formula & symmetry & case & functional & remark & result \\
\hline
AlN & - & Li substituting for Al paired with O substituting for N, charge +1, spin 1, about Cs symmetry, nucleus: Al with 4 N at 1.87 to 1.89 Å, 1.89 Å from the atom with the most spin, mean of 2 alike, the higher in isotropic coupling's size of 2 such & HSE06 & the isotropic part lacks core polarization & isotropic ²⁷Al HFCC -13.4 MHz; ²⁷Al anisotropic hyperfine constant b (A∥ = a + 2b) 0.46 MHz \\
gas-phase dissociative ionization e⁻ + Zr(NMe2)3(SMe) → Zr(NMe2)2(SMe) + NMe2⁺ (rearranged) + 2 e⁻ & - & - & PBE0-D3(BJ)//ωB97X-D3(BJ) & not checked against measurements & thermochemical reaction threshold ΔE(0 K) 9.61 eV \\
MgO & Fm-3m & B on Mg's site next to Na on Mg's site, charge +1, spin 1/2, about C1 symmetry, nucleus: O with 4 Mg at 2.02 to 2.15 Å and 1 Na at 2.27 Å, with the most spin & DD-PBE0 on HSE06 geometries & - & ¹⁷O A$_{iso}$ -42.4 MHz; electron–nuclear dipolar coupling constant T for ¹⁷O (A∥ = A$_{iso}$ + 2T) -123 MHz; nuclear quadrupole coupling constant of ¹⁷O -15.9 MHz; Voronoi atomic spin population ρ 0.831 electrons \\
In-Ga-Zn oxide (amorphous, 3:2:1 metal atomic ratio) & - & Ga atom (bonded to 4 O at 1.82 to 1.90 Å), melt-quench model no. 8, without defects & LAK on r2SCAN geometries & such values missed their lab check; a learned potential made the glass & ⁷¹Ga C_Q 21.3 MHz \\
cubic W & Im$\bar{3}$m, No. 229 & randomly distributed Rh_W substitutional defects, c = 3.0/100 per lattice site & PBEsol & - & RMS atomic displacement from lattice sites 0.02 angstrom; largest principal lattice strain in any cell vs. the perfect crystal at the same volume (±2 points) 0.1 % \\
zinc-blende SiGe & - & Zn substituting for Si, an ordered alloy, charge 0, spin 1, about C3v symmetry, nucleus: Zn with 4 Ge at 2.37 to 2.46 Å, part of the defect, 2.46 Å from the atom with the most spin & DD-PBE0 on HSE06 geometries & probably depends on the cell's size; rough, as it's sensitive to the k-mesh; the isotropic part lacks core polarization & a$_{iso}$(⁶⁷Zn) -6.44 MHz; b(⁶⁷Zn) (hyperfine convention A∥ = a + 2b) -2.78 MHz \\
gaseous TaCl2I & - & name: dichloroiodotantalum & binary-encounter-Bethe (BEB) theory on G0W0 levels//ωB97X-D3(BJ) & not checked against measurements; a ground state's spin is unsure & electron-impact total ionization cross section (TICS) at 50 eV 17.2 Å²; electron-impact total ionization cross section (TICS) at 70 eV 17.4 Å²; electron-impact total ionization cross section (TICS) at 100 eV 16.3 Å²; electron-impact total ionization cross section (TICS) at 200 eV 12.2 Å²; electron-impact total ionization cross section (TICS) at 500 eV 6.89 Å²; electron-impact total ionization cross section (TICS) at 1000 eV 4.11 Å² \\
the reactant complex of the gas-phase protolysis MoCl3F + HF → MoCl2F2 + HCl & - & triplet & PW6B95-D3(BJ)//ωB97X-D3(BJ) & not checked against measurements & enthalpy relative to the separated reactants at 298 K -26.9 kJ mol⁻¹ \\
incoming N atom adsorbed on Ru(0001) with 5.9 CH$_3$ per nm² already on the surface & - & surface cell area 1.02 nm² & r2SCAN+rVV10//rev-vdW-DF2 & the same calculation in rev-vdW-DF2 missed its lab check on clean surfaces & formation energy ΔE$_f$ with respect to gaseous NH$_3$ and H$_2$ -0.08 eV; change in adsorption energy relative to the clean surface (positive = weaker binding) 0.30 eV \\
SnS-type Janus monolayer Ge$_2$STe having Ge–S atoms on the top face and Ge–Te atoms on the bottom face & - & fixed-lattice uniform reversal, at the transition state & r2SCAN+rVV10 & not checked against measurements & length of the shortest Ge–S bond at the 5-coordinated Ge site 2.32 angstrom; maximum Ge–S bond length for Ge with coordination number 5 3.43 angstrom; length of the shortest Ge–Te bond at the 5-coordinated Ge site 2.70 angstrom; maximum Ge–Te bond length for Ge with coordination number 5 3.19 angstrom \\
amorphous In-Ga-Zn oxide (In:Ga:Zn = 5:1:3) & - & Zn atom (bonded to 5 O; 3.35 Å from the defect) at an O vacancy (charge 0; the missing O was bonded to 1 In, 1 Ga and 1 Zn; nearest metals Ga at 1.4 Å, Zn at 1.6 Å, In at 2.1 Å, Zn at 3.3 Å and Zn at 3.4 Å) & HSE06 on r2SCAN geometries & such values missed their lab check; a learned potential made the glass & zinc-67 quadrupolar coupling C_Q 13.6 MHz \\
m-HfO$_2$($\bar{1}$11) chlorinated to 9.2 Cl per nm² & - & reaction Hf* + 4 Cl* + 3 CH3SH(g) → Hf vacancy + HfCl(SCH3)3(g) + 3 HCl(g) at a top Hf atom (originally bonded to 4 O and 3 Cl), 1.31 nm² surface cell & RPBE//r2SCAN+rVV10 & r2SCAN+rVV10 missed its lab check on which materials etch; includes the strain of a crowded layer; may include a rearrangement of the surface & ΔE$_{overall}$ per atom removed -0.23 eV \\
Al(CH3CH(CH2)CH3)I2 adsorbed on Al/Cu-terminated η2-CuAl(001) (axes b < c < a) & - & - & detailed balance with unit sticking on optB88-vdW//rev-vdW-DF2 & the same calculation in rev-vdW-DF2 missed its lab check on binding energies & log10(k$_{des}$/s⁻¹) at 200 °C -8.8; log10(k$_{des}$/s⁻¹) at 300 °C -4.2; log10(k$_{des}$/s⁻¹) at 400 °C -0.9 \\
bare Ge(100), with buckled dimers (p(2×2)) & - & O atom (in CO; bonded to C) of reacted W(CO)6 (split into C5O5W (on Ge) and CO (on Ge)), coverage 0.78 per nm² & r2SCAN on r2SCAN+rVV10 geometries & other products may be lower & O Bader charge (ground state) -1.08 e \\
monoclinic ZnGaInO$_4$ & P2/m, No. 10 & Sn substituting for Ga paired with a Ga monovacancy, ordered-cation model, N↑ − N↓ equivalent to 2 μB at q = 0 and 1 μB at q = -1 & HSE06 + one-dimensional multiphonon theory & one charge is never the lowest (negative U); the spin is unsure; the carrier changes its orbital on the way; from an extrapolated curve; other routes probably dominate; such values missed their lab check badly, and real capture can be far faster & direct multiphonon hole capture cross-section at room temperature, charge state -1 6e-15 cm²; direct multiphonon hole capture cross-section at 150 K, charge state -1 7.2e-15 cm²; direct multiphonon hole capture cross-section at 450 K, charge state -1 5.7e-15 cm²; direct multiphonon hole capture coefficient at room temperature for the defect in charge state -1 4.9e-08 cm³/s; activation energy of the hole capture cross section near 300 K for charge state -1 0.00 eV \\
amorphous HfO2 on monolayer WS2 & - & O atom (bonded to 3 Hf at 2.00 to 2.30 Å; 3.5 Å from the defect's centre; 6.7 Å into the amorphous HfO2 from the interface) at an O vacancy (charge +2; 6.2 Å into the amorphous HfO2 from the interface) in a stack & r2SCAN ΔSCF on HSE06+D3(BJ) geometries & atoms' shifts narrowly missed their lab check; one small model of the interface; includes a wider rearrangement of the stack & O 1s binding energy shift relative to the average inside the defect-free amorphous HfO$_2$ 0.39 eV \\
hydroxyl-covered β-Ga$_2$O$_3$(010) slab with 5.8 terminal and 5.8 bridging OH per nm² of surface & - & C atom (in C5H5Mg; bonded to H, 2 C and Mg; one of 5 alike) of the adsorbed product of the step O-H* + MgCp2 → O-Mg(C5H5)* + CpH, θ = 0.73 nm⁻² & PBEsol ΔSCF on r2SCAN+rVV10 geometries & not checked against measurements; the product may have lower forms & C 1s core-level shift with respect to C bound to H, 2 C and Mg in gas-phase magnesocene -1.20 eV \\
interstitial carbon close to the interface of Al$_2$O$_3$ with the (0001) face of 4H-SiC & - & 0.7 Å into the amorphous Al2O3 from interface 1, the Si face, (0001), of 4H-SiC against Al2O3, bonded to 1 C + 3 Si at charge +2, bonded to 4 Si at charge -2 & HSE06 & one site in one model; includes a wider rearrangement of the stack; the defect moves or rebonds away from this site; its depth differs with its charge; this method missed its lab check & effective correlation energy U_eff at charge state +1 -1.77 eV \\
O vacancy near the SiO$_2$/Al$_{0.25}$Ga$_{0.75}$N interface, polar faces of Al$_{0.25}$Ga$_{0.75}$N & - & 5.8 Å deep in a-SiO$_2$ on N-face Al$_{0.25}$Ga$_{0.75}$N (000$\bar{1}$), interface 2, 2 Si neighbours & r2SCAN & one site in one model; a metastable level in HSE06; a nearby site is lower; a lower state of another sort isn't counted; the same calculation in HSE06 missed its lab check & E$_t$ − E$_v$ (+1/0), Al$_{0.25}$Ga$_{0.75}$N 0.71 eV \\
C substituting for O, with H added, near the a-SiO$_2$/a-InGaZnO$_4$ interface & - & 1.2 Å into the a-SiO$_2$ from interface 1 & HSE06 & one site in one model; this method missed its lab check & isotropic C$\bar{1}$3 hyperfine coupling of the atom with the largest spin density, charge state 0 49.8 MHz \\
In-Ga-Zn oxide (amorphous, 10:1:1 metal atomic ratio) & - & In atom (bonded to 5 O; 3.89 Å from the defect) at an O vacancy (charge +2; the missing O was bonded to 2 In and 1 Zn; nearest metals Zn at 1.7 Å, In at 2.5 Å, In at 2.6 Å, In at 3.4 Å and In at 3.5 Å) & r2SCAN & not checked against measurements; a learned potential made the glass; without the cell's charged background, about 0.2 eV higher per unit of positive charge; with the core hole its sign may differ & initial-state In 1s core-level shift (CLS) from the mean In binding energy in the defect-free film 0.17 eV; defect-induced initial-state shift in the In 1s binding energy of the same atom -0.07 eV \\
a-InGaO (In:Ga = 1:5) & - & O atom (bonded to 2 In and 1 Ga at 1.85 to 2.36 Å), melt-quench model no. 8, without defects & r2SCAN with semicore states & such values missed their lab check; a learned potential made the glass & ¹⁷O quadrupolar coupling constant C_Q 4.70 MHz \\
4H-SiC & - & Al substituting for C, 4H, hexagonal C site, q=+4, 1 unpaired e⁻, Al in a vacancy–interstitial-like position, free-carrier scattering neglected, orientation average & r2SCAN + T-matrix and Boltzmann transport & this method missed its lab check on dopants that give free carriers; the defect's scattering is probably a little low; leaves out scattering by the defect's spin or reorientation; rough, as it's largely extrapolated to long waves; rough, as its electronic state depends on the k-points & phonon heat conductivity for 1 × 10²¹ defects per cubic centimeter at room temperature 43.0 W m⁻¹ K⁻¹ \\
the reaction HCOOH* → COOH* + H* on Mo(321) precovered with 2.7 CH2CHCH2 per nm² & - & 1.11 nm² cell & RPBE//rev-vdW-DF2 & the barrier may be too high, as the path starts above the reactants' lowest state & forward activation barrier from the adsorbed reactant 0.49 eV; reverse activation barrier from the separately adsorbed products 1.14 eV; coverage-induced shift of the transition-state energy from its clean-surface value, both relative to the gas phase 0.71 eV \\